| formula | space group | case | theory | remark | result |
|---|---|---|---|---|---|
| ordered Hf₀.₅Zr₀.₅O₂ | Cmmm, orthorhombic | rhodium incorporated on the zirconium sublattice | HSE06 | a further charge may be stable | lowest stable charge -5 e |
| the reaction SiH2I2* → SiHI2* + H* on Si-terminated Mo3Si(110) precovered with 3.7 N(CH3)2 per nm² | - | 1.35 nm² cell | r²SCAN+rVV10//rev-vdW-DF2 | the same calculation in rev-vdW-DF2 missed its lab check on clean surfaces' barriers; the layer rearranges into a higher form than its reference, and a lower one may exist; the search may have missed a lower arrangement of the layer; any barrier to entering the layer is left out | energy of the transition state relative to the gas-phase reactant -1.27 eV |
| Be+Ti co-substituted rocksalt GaN (cation-site fractions: 16.7% Be, 16.7% Ti) | - | σ = 0, single SQS configuration, Ga₃₂Be₈Ti₈N₄₈ | r2SCAN | not checked against measurements | lattice constant a 4.229 Å |
| α-cristobalite SiO₂(101) surface with a single-silanol density of 4.9 nm⁻² | - | reaction O-Ni(acac)* + H2O → O-Ni(OH)* + Hacac (co-reactant's ligand exchange; following O-H* + Ni(acac)2 → O-Ni(acac)* + Hacac; the grafted Ni is bonded to one O and one OH of the surface), slab model with a 1.63 nm² lateral cell | r²SCAN+rVV10 | - | length of the new Ni-O bond in the product 1.82 Å; length of the new H-O bond in the product 1.01 Å |
| non-crystalline In–Ga–Zn oxide with [In]:[Ga]:[Zn] = 3:1:2 | - | O atom (bonded to 1 In, 1 Ga and 1 Zn; 2.89 Å from the defect) at an O vacancy holding two H (charge +2; as one H on metal and a hydroxyl; the missing O was bonded to 1 In and 2 Zn; nearest metals Zn at 1.9 Å, Zn at 2.0 Å, In at 2.1 Å, In at 3.3 Å and Ga at 3.4 Å) | HSE06 on r²SCAN geometries | such values missed their lab check; a learned potential made the glass; the sign means little, as η is near 1 | quadrupole coupling C_Q of ¹⁷O -4.27 MHz |
| 2H-AlN | - | defect pair of beryllium incorporated on the aluminum sublattice and carbon incorporated on the nitrogen sublattice, charge +1, spin 1/2, about Cs symmetry, nucleus: N with 4 Al at 1.85 to 1.91 Å, 3.16 Å from the atom with the most spin, mean of 2 alike | HSE06 | this charge is never the stable one | net p spin on the atom (in its PAW sphere) 0.026 electrons |
| amorphous In-Ga-Zn oxide (In:Ga:Zn = 2:3:1) | - | O atom (bonded to 1 In and 2 Ga; 3.02 Å from the defect) at an O vacancy holding two H (charge +2; as one H on metal and a hydroxyl; the missing O was bonded to 2 In and 2 Ga; nearest metals Ga at 1.9 Å, Ga at 2.4 Å, In at 2.5 Å, In at 3.0 Å and In at 3.4 Å) | HSE06 on r²SCAN geometries | such values missed their lab check; a learned potential made the glass | quadrupole coupling C_Q of ¹⁷O 4.17 MHz |
| surface-bound SiBr₃N(CH₃)₂ on (210)-oriented HfSi (silicon termination, axial lengths b < c < a) | - | - | rev-vdW-DF2 | this method missed its lab check | adsorption energy (negative if bound) -1.12 eV; formation energy (against CH4(g), NH3(g), SiH4(g), HBr(g) and H2(g)) -2.07 eV |
| cuprite (Cu₂O) | - | silicon incorporated on the oxygen sublattice | r²SCAN with HSE06 band edges | spin-orbit coupling matters here, and is left out; a charge may not be stable | transition level above valence band (0/-1) 1.55 eV; transition level below conduction band (0/-1) 0.48 eV |
| non-crystalline In–Ga–Zn oxide with [In]:[Ga]:[Zn] = 1:3:6 | - | O vacancy (charge +1; the missing O was bonded to 1 Ga and 2 Zn; nearest metals Ga at 1.6 Å, Zn at 1.7 Å, Zn at 2.6 Å, Ga at 3.0 Å and Zn at 3.7 Å) | HSE06 | not checked against measurements; a learned potential made the glass | energy relative to the mean of the two neighbouring charge states (positive if this form is never stable) 0.58 eV |
| the gas-phase protolysis BF(CH3)2 + HF → BF2CH3 + CH4 | - | - | ωB97M-V//ωB97X-D3(BJ) | this method missed its lab check on activation energies | activation enthalpy at 298 K (from separated reactants, singlet path) 86.7 kJ/mol |
| hydroxylated β-Ga₂O₃(010) (5.8 terminal OH/nm², 5.8 bridging OH/nm²) | - | N atom (in C8H24N4Ta; bonded to 2 C and Ta; one of 4 alike) of the adsorbed product of the step O-H* + Ta(NMe2)5 → O-Ta(NMe2)4* + HNMe2, adsorbed at a surface density of 0.73 × 10¹⁴ per cm² | r²SCAN ΔSCF on r²SCAN+rVV10 geometries | not checked against measurements; the product may have lower forms | core-level N 1s binding-energy shift (relative to N bonded to 2 C and Ta in gaseous Ta(NMe2)5, a mean over 5 such atoms) -0.68 eV; initial-state part of the N 1s shift (relative to N bonded to 2 C and Ta in gaseous Ta(NMe2)5, a mean over 5 such atoms) 0.15 eV; final-state (screening) part of the N 1s shift (relative to N bonded to 2 C and Ta in gaseous Ta(NMe2)5, a mean over 5 such atoms) -0.83 eV |
| Si self-diffusion along the Σ3 (111)[1-10] symmetric tilt grain boundary in diamond-cubic Si | - | charge state 0 | r2SCAN | not checked against measurements; a filled level lies in the conduction band, so the defect's own charge may not be the cell's; not relaxed in its magnetic state | activation energy in the easiest direction minus the bulk's -0.27 eV |
| amorphous In-Ga-O with In:Ga = 1:5 | - | O atom (bonded to 1 In and 2 Ga; 3.34 Å from the defect) at interstitial H (charge -1; as a hydroxyl; nearest metals Ga at 2.6 Å, Ga at 2.6 Å, Ga at 2.8 Å, Ga at 2.8 Å and In at 3.0 Å) | LAK on r²SCAN geometries | such values missed their lab check; a learned potential made the glass; the structure isn't a minimum in HSE06; metals trap two of the electrons, and in HSE06 such forms are almost never as stable as charge +1; includes a lasting rearrangement of the glass | quadrupole coupling C_Q of ¹⁷O 4.49 MHz |
| amorphous Ga-Zn-O with Ga:Zn = 5:1 | - | O atom (bonded to 3 Ga; 2.95 Å from the defect) at interstitial H (charge +1; as a hydroxyl; nearest metals Ga at 2.4 Å, Ga at 2.5 Å, Ga at 2.9 Å, Ga at 3.0 Å and Ga at 3.0 Å) | r2SCAN | not checked against measurements; a learned potential made the glass; without the cell's charged background, about 0.2 eV higher per unit of positive charge; with the core hole its sign may differ | initial-state O 1s binding-energy shift (relative to its element's mean in the defect-free film) 0.29 eV; initial-state O 1s binding-energy shift (relative to the same atom without the defect) 0.22 eV |
| the reaction Si2H6* → SiH3SiH2* + H* on Rh(111) precovered with 1.3 hfac per nm² | - | 1.57 nm² cell, hfac: hexafluoroacetylacetonate | RPBE//rev-vdW-DF2 | no saddle was found on the path; further bonds break past the saddle; the top lies below the separated reactants or products | energy of the proposed path's top above the separately adsorbed products 2.24 eV; energy of the proposed path's top relative to the gas-phase reactant 0.11 eV |
| clean GaN(101̄0) surface | - | ordered monolayer of the phosphonic acid C6H7O3P (R-PO(OH)2 → RPO3H* + H*, R = phenyl, H* on a surface anion), packing density 2.43 molecules/nm², 2 per supercell | r²SCAN+rVV10 on rev-vdW-DF2 geometries | this kind of calculation missed its lab check; such changes were mostly too negative; protons moved, so the layer isn't quite the equation's product | change in work function on coating (the step in the vacuum level, with no band bending) 0.57 eV |
| NiAl | Pm-3m | V migration by the vacancy mechanism, on Ni's site, paired with a vacancy of Ni, rich limits set by the pure elements or spontaneous vacancies, ignoring other compounds | r2SCAN | this method missed its lab check; an upper bound; diffusion in real samples may be far faster | activation energy of diffusion with equilibrium vacancies (Ni-rich) 3.84 eV; activation energy of diffusion with equilibrium vacancies (Al-rich) 2.78 eV |
| solid Ti(C5H4tBu)(C5H7N2)Cl2 (C5H7N2 has SMILES Cc1cc(C)[n-]n1) | - | crystal of discrete molecules packed in P1̄, 2 f.u. in the primitive cell | rev-vdW-DF2 | this method missed its lab check on differences between like compounds; probably too high, as the crystal has no thermal expansion or disorder | sublimation entropy at 298 K and 1 bar 245 J/(mol K) |
| a CuInP2S6-type monolayer of CuInP2Se6 | - | at +4% biaxial strain, in a form with the mobile ion in the middle plane, moved towards the phosphorus, on the polar form's lattice | LDA | not checked against measurements | energy relative to the polar form 114.55 meV per 10-atom cell |
| Pd2Si | P-62m | cleavage on the (10-10) plane, Fe2P-type structure, cut between atomic planes 1.49 Å apart, with Pd and Si outermost on one side and Pd on the other | r2SCAN | - | traction (at a rigid opening of 1.4 Å) 13.7 GPa; traction (at a rigid opening of 1.9 Å) 7.50 GPa; traction (at a rigid opening of 2.6 Å) 2.94 GPa; traction (at a rigid opening of 3.6 Å) 0.64 GPa |
| monoclinic HfO₂ | - | defect pair of lanthanum incorporated on the hafnium sublattice and tantalum incorporated on the hafnium sublattice, charge -1, spin 1/2, about C1 symmetry, nucleus: Hf with 7 O at 2.04 to 2.24 Å, 3.5 Å from the atom with the most spin | HSE06 | hardly checked against measurements for such a metal; the isotropic part lacks core polarization | principal ¹⁷⁷Hf hyperfine value (smallest in size) 5.36 MHz; principal ¹⁷⁷Hf hyperfine value (middle in size) 5.93 MHz; principal ¹⁷⁷Hf hyperfine value (largest in size) 6.19 MHz |
| bare amorphous Al2O3 | - | recoil ejection of Al from the surface, kick along the outward normal to the Al atom, which has 4 Al-O bonds to the surface and lies 1.23 Å below the highest atom, 1.11 nm² cell at 0 K | PBEsol on r²SCAN geometries | not checked against measurements; a learned potential made the glass | frozen-atom removal energy (to take neutral Al far away with every atom frozen) 15.28 eV |
| amorphous In-Ga-O with In:Ga = 1:2 | - | O atom (neighbours Ga at 1.79 Å (which has 4 O), Ga at 1.83 Å (4 O), In at 2.08 Å (5 O)), defect-free, melt-quenched sample 7, broadened by 1 eV, energy scale aligned to the experimental peak of ZnO | LAK with a full core hole on r²SCAN geometries | such values missed their lab check; a learned potential made the glass | onset of the O K-edge absorption (where the cross-section reaches 0.25 Mb) 532.91 eV; centroid of the O K-edge absorption (over 528 to 548 eV) 538.99 eV; peak energy of the O K-edge absorption (1st of 3 peaks) 535.0 eV; peak energy of the O K-edge absorption (2nd of 3 peaks) 537.4 eV; peak energy of the O K-edge absorption (3rd of 3 peaks) 545.0 eV |